Computed values

Task: estimate the PET-OMAD-S (machine-learned potential) result for In2AlMgSr2 (space group Cm) (ε = +2.25% along [010], all other strain components zero).
Answer: energy relative to the unstrained cell 2.784 meV/atom and uniaxial stress, positive in tension 1.550 GPa

Q: What does HSE06 give for NiCoRuW (space group Pmmm) (under biaxial strain of +1% in the (001) plane) (remark: doubtful)?
A: The energy relative to the unstrained cell is 2.725 meV/atom and the mean in-plane stress, positive in tension is 3.331 GPa.

Task: estimate the PBEsol result for half-Heusler SnIrNb (under biaxial strain of +0.8% in the (001) plane).
Answer: energy relative to the unstrained cell 1.877 meV/atom and mean in-plane stress, positive in tension 2.210 GPa

Task: estimate the r2SCAN result for K3TaSeTe3 (space group R3m) (+0.8% uniaxial strain along [1-100]).
Answer: energy relative to the unstrained cell -0.041 meV/atom and uniaxial stress, positive in tension -0.047 GPa

Task: estimate the PET-MAD-S 1.6 (machine-learned potential) result for HgBaSe2 (space group Amm2) (+1% [100] uniaxial strain).
Answer: energy relative to the unstrained cell 0.451 meV/atom and uniaxial stress, positive in tension 0.458 GPa

Task: estimate the PBEsol result for AuRb2Cl (space group Cmcm) (+2.4% [010] uniaxial strain).
Answer: energy relative to the unstrained cell 1.323 meV/atom and uniaxial stress, positive in tension 0.478 GPa

Task: estimate the MACE-MPA-0 (machine-learned potential) result for ScLuLa6O2 (space group Fm-3m) (under biaxial strain of +1% in the (001) plane).
Answer: energy relative to the unstrained cell 1.309 meV/atom and mean in-plane stress, positive in tension 0.758 GPa

Q: What does SevenNet-l3i5 (machine-learned potential) give for Ni3Rh2 (space group Immm) (under biaxial strain of -0.5% in the (100) plane)?
A: The energy relative to the unstrained cell is 0.691 meV/atom and the mean in-plane stress, positive in tension is -1.778 GPa.

Task: estimate the MACE-MPA-0 (machine-learned potential) result for CaGe (space group Cmcm) (+3% biaxial strain in the (001) plane).
Answer: energy relative to the unstrained cell 13.06 meV/atom and mean in-plane stress, positive in tension 2.629 GPa

Task: estimate the r2SCAN+D4 result for InAlO2 (space group I4mm) (-1% [110] uniaxial strain).
Answer: energy relative to the unstrained cell 1.438 meV/atom and uniaxial stress, positive in tension -2.999 GPa

Q: What does PBEsol give for Au2ScHgSi2 (space group P-6m2) (under biaxial strain of +1.5% in the (0001) plane) (remark: doubtful)?
A: The energy relative to the unstrained cell is 4.213 meV/atom.

Task: estimate the mBEEF result for Au2InSb (space group R-3m) (+2.4% [1-100] uniaxial strain) (remark: doubtful).
Answer: energy relative to the unstrained cell 1.483 meV/atom

Q: What does MACE-MPA-0+D3(BJ) (machine-learned potential) give for TiPbF6 (space group Fm-3m) (-1.5% [001] uniaxial strain)?
A: The energy relative to the unstrained cell is 1.954 meV/atom and the uniaxial stress, positive in tension is -2.089 GPa.

Q: What does MACE-MPA-0 (machine-learned potential) give for ditantalum silicide (space group I4/mcm) (-1.2% [100] uniaxial strain)?
A: The energy relative to the unstrained cell is 1.921 meV/atom and the uniaxial stress, positive in tension is -3.134 GPa.

Q: What does r2SCAN give for Al3InP3As (space group Pmm2) (under biaxial strain of +0.75% in the (001) plane)?
A: The energy relative to the unstrained cell is 0.941 meV/atom and the mean in-plane stress, positive in tension is 0.894 GPa.

Task: estimate the PBEsol result for Ca3SeC3 (space group P-6m2) (-1.5% uniaxial strain along [0001]).
Answer: energy relative to the unstrained cell 2.024 meV/atom and uniaxial stress, positive in tension -1.905 GPa